Simulation summary

formula  space group  case  theory  remark  result
amorphous Al2O3 with 7.2 OH per nm²  -  F atom (in a molecule with no bond to the surface; bonded to S; F-S 1.55 Å; one of 2 alike) of intact adsorbed SF4, coverage 0.90 per nm²  r2SCAN ΔSCF on r2SCAN+rVV10 geometries  not checked against measurements; one small patch, and a learned potential made the glass; the surface is metastable, as it has a lower form; partly dissociated, with a bond stretched by over 18%; at best metastable, as a reacted form is lower; less sure, as electrons probably drifted into a level that the hole pulls down  shift in fluorine 1s binding energy from that of fluorine bonded to sulfur at a distance of 1.56 Å in SF4 vapour -0.45 eV; final-state (screening) part of the F 1s shift (relative to F bonded to S in gaseous SF4, 1.56 Å from its heavy neighbour) -1.38 eV
the gas-phase dissociation MoF5(NH2) → MoF5 + NH2  -  -  r2SCAN-D4//ωB97X-D3(BJ)  not checked against measurements  ΔE_diss(0 K) 2.42 eV
amorphous SiO2 surface bearing 4.1 OH groups per nm²  -  reaction O-H* + HfCp2Cl2 → O-Hf(C5H5)2Cl* + HCl (HfCp2Cl2 = dichlorobis(cyclopentadienyl)hafnium) at a full inhibitor layer of bis(dimethylamino)dimethylsilane (bound by SiMe2(NMe2)2 + H* → SiC4H12N* + C2H7N; 2.1 per nm²), less one molecule per cell,, 1.45 nm² cell, gas at 10 Pa  transition-state theory on rev-vdW-DF2//r2SCAN+rVV10  not checked against measurements; one patch of a glass that a learned potential made; the reference layer relaxed to a lower form; the slab has a lower form; with estimated vibrations  Arrhenius activation energy for reaction from the adsorbed state (250 °C) 1.22 eV; log k (base 10, k in s⁻¹) for the surface reaction from the adsorbed state at 250 °C 0.0; common logarithm of the rate coefficient for the reverse process (per second) at 250 °C 7.7; log10 of the probability of reaction per gas-surface collision at 250 °C -11.0
W(110) (clean surface)  -  ordered monolayer of the carboxylic acid C7H6O2 (R-COOH → RCOO* + ½ H2, R = phenyl), 4.04 molecules per nm², 2 per cell  optB88-vdW on rev-vdW-DF2 geometries  this kind of calculation missed its lab check; such changes were mostly too negative; noisy by about 0.05 eV  ΔWF upon coating -1.96 eV
amorphous Ta2O5 surface bearing 4.7 OH groups per nm²  -  MoO2Cl2 adsorbed on a full inhibitor layer of (dimethylamino)trimethylsilane (bound by SiMe3(NMe2) + H* → SiC3H9* + C2H7N; 3.9 per nm²), 1.27 nm² cell, gas at 10 Pa  transition-state theory on ωB97M-V//r2SCAN+rVV10  not checked against measurements; one patch of a glass that a learned potential made; the slab has a lower form; with estimated vibrations  log10 of the fractional coverage of physisorbed or chemisorbed intact molecules in equilibrium with the gas at 400 °C, not counting reactions -10.0
water attack on cluster-modeled SiGe (SiH(GeH3)2-GeH3) with Si-Ge bond rupture in aqueous solution  -  3 further explicit waters, in pure water, an alternative to the lowest path found, direct path with no adduct  LC-ωPBE-D3(BJ)/SMD//B3LYP-D4  this method missed its lab check; rough, as a constrained structure stands in for a saddle; ωB97M-V's barriers for Ge and SiGe are far above those from measured etch rates  Gibbs free energy barrier at 25 °C (largest rise from the reactants or any preceding minimum) 145.2 kJ mol⁻¹
vapor-phase conversion of GeCl4 and AlI3 into GeCl3I and AlClI2 by exchange of ligands  -  -  PBE0-D3(BJ)//ωB97X-D3(BJ)  not checked against measurements  ΔH‡(298 K) relative to separated reactants on the singlet surface 24.5 kJ mol⁻¹
an O vacancy near the interface of amorphous Al2O3 on amorphous InGaZn4O7  -  5.2 Å into the amorphous Al2O3 from interface 1  TASK  one site in one model; shallow levels aren't counted; a nearby site is lower; a lower state of another sort isn't counted; includes a wider rearrangement of the stack; a lower structure may be missing  lowest-formation-energy charge state across the whole amorphous InGaZn4O7 band gap 2 e
CH3C(O)CHC(O)O* dissociation into CH3C(CH)O* and CO2* on Cu(111)  -  -  harmonic transition-state theory on RPBE//rev-vdW-DF2  -  log10 of the forward rate constant in s⁻¹ at 200 °C 7.3; log10 of the forward rate constant in s⁻¹ at 300 °C 8.5; log10 of the forward rate constant in s⁻¹ at 400 °C 9.3; log10 of the reverse rate coefficient in s⁻¹ per surface site at 300 °C, for unit coverages of the reacting species 0.8
bare Ir(111)  -  surface Ir atom (bonded to 9 Ir, and to Cl of the adsorbate; level with the adsorbate-free surface's top heavy atom; one of 6 alike) beside reacted Cl2 (split into 2 × Cl (on Ir)), coverage 0.98 per nm²  r2SCAN ΔSCF on r2SCAN+rVV10 geometries  other products may be lower  Ir 4f7/2 core-level binding energy (CLBE, Fermi-level reference, aligned to one measured peak) 60.46 eV; ΔEB(Ir 4f7/2) relative to the substrate line -0.35 eV; initial-state contribution to the Ir 4f7/2 core-level shift relative to the substrate peak -0.35 eV; relaxation contribution to the Ir 4f7/2 chemical shift with respect to the substrate peak 0.00 eV
sinoite (Si2ON2)  -  Cd_Si  r2SCAN with HSE06 band edges + a polaron self-interaction correction  such peaks were too low in GaN  emission maximum assuming radiative electron capture by a center of charge -1 3.15 eV
the gas-phase dissociation PH2Et⁺ → PH2 + C2H5⁺  -  -  ωB97M-V//ωB97X-D3(BJ)  not checked against measurements  dissociation energy at 0 K 2.14 eV
amorphous Si3N4 with 4.3 NH2 and 4.3 NH per nm²  -  reaction NH2* + HexSH → C6H13S* + NH3 (HexSH = hexanethiol), 1.16 nm² cell  optB88-vdW//r2SCAN+rVV10  not checked against measurements; its edge-sharing tetrahedra may be unusually reactive; one patch of a glass that a learned potential made; the slab has a lower form  reaction energy from the separated reactants to the separated products -0.53 eV
amorphous In-Ga-Zn-O (In:Ga:Zn = 5:1:6)  -  In atom (bonded to 5 O at 2.09 to 2.22 Å), defect-free, quenched sample 2  HSE06 on r2SCAN geometries  such values missed their lab check, which had only other elements; a learned potential made the glass; the sign means little, as η is near 1  indium-115 quadrupolar coupling C_Q -156 MHz
an isolated pair of neutral V and W atoms  -  lowest electronic state found, relative to the separate atoms  scalar-relativistic MP2  not checked against measurements; lacks spin-orbit coupling, which matters here  interaction energy ΔE_int at 1.1 Å 65.36 eV
CH3CCH adsorbed on Mo(321)  -  -  detailed balance with unit sticking on optB88-vdW//rev-vdW-DF2  the same calculation in rev-vdW-DF2 missed its lab check on binding energies  log10(k_des/s⁻¹) at 200 °C -20.3; log10(k_des/s⁻¹) at 300 °C -13.8; log10(k_des/s⁻¹) at 400 °C -9.2
the reaction SiN(CH3)2* → N(CH3)2* + Si* on Si-terminated ZrSi2(021) (axes c < a < b)  -  -  optB88-vdW//rev-vdW-DF2  not checked against measurements  ΔE of reaction with adsorbates at infinite separation -0.42 eV
perovskite-phase SrTiO3 with Hf occupying 1 of the Ti sites in 8 formula units  -  stress-free, space group R3  DD-PBE0 on r2SCAN+rVV10 geometries  not checked against measurements  theoretical energy gap 3.77 eV
Ti  P63/mmc  tin on a titanium site at an I2-type (0001) stacking fault  RPBE on r2SCAN geometries  not checked against measurements  segregation energy at the site closest to the fault plane (negative = bound) -0.377 eV
B-doped wurtzite Al0.67Sc0.33N with B on 16.7% of cation sites  -  (0001) film at -3% biaxial strain, one quasi-random Al24Sc16B8N48 cell  DFT (LDA)  the same calculation in r2SCAN+rVV10 missed its lab check  ε∞ (E ⊥ c) 5.81; electronic dielectric constant along [0001] 5.88
amorphous In-Ga mixed oxide with a molar In-to-Ga ratio of 1:2  -  Ga atom (with a share of the trapped electrons; neighbours O at 1.86, 1.96, 2.01 and 2.14 Å; nearest metal In at 2.91 Å; 1.93 Å from the defect) at an O vacancy (charge 0; the missing O was bonded to 1 In and 3 Ga; nearest metals In at 1.8 Å, Ga at 1.9 Å, Ga at 2.3 Å, Ga at 2.3 Å and Ga at 3.2 Å)  DFT (r2SCAN)  such values missed their lab check; a learned potential made the glass  ⁷¹Ga quadrupole coupling constant (C_Q) -17.9 MHz; asymmetry parameter η of the electric field gradient tensor 0.67
bixbyite In2O3  Ia-3  Cu on In's site, charge +1, spin 3/2, on the In site with 6 O at a mean 2.18 Å, about C1 symmetry, nucleus: In with 6 O at 2.11 to 2.26 Å, 3.97 Å from the atom with the most spin  DD-PBE0 on HSE06 geometries  the ground state is unsure  ¹¹⁵In nuclear quadrupole coupling constant -134 MHz; atomic spin population (Voronoi partitioning) -0.007 electrons
amorphous In-Ga-Zn-O (In:Ga:Zn = 1:2:1)  -  O atom (bonded to 1 In, 2 Ga and 1 Zn at 1.83 to 2.30 Å), defect-free, quenched sample 1  r2SCAN with semicore states  such values missed their lab check; a learned potential made the glass  C_Q(¹⁷O) 2.28 MHz
initially bare Al(111), after adsorbing 4.8 F per nm²  -  0.83 nm² cell  r2SCAN+rVV10  a rebuilt layer, which a real surface needn't reach  mean Bader charge before the modification, lifted surface Al bonded to 4 F of the added atoms 0.01 e; final mean Bader charge on lifted surface Al with 4 bonds to added F 2.62 e